1. Sn<sub>8</sub>AuAgNi<sub>4</sub> [C2/m]: MACE-MPA-0 (machine-learned potential) energy of formation -0.19 eV/atom
2. ordered Mg<sub>0.5</sub>Hg<sub>0.25</sub>Zn<sub>0.25</sub>Te(11-20) slab [P3m1], 4.5 Å film: DFT (PBEsol) calculated smallest direct gap 2.369 eV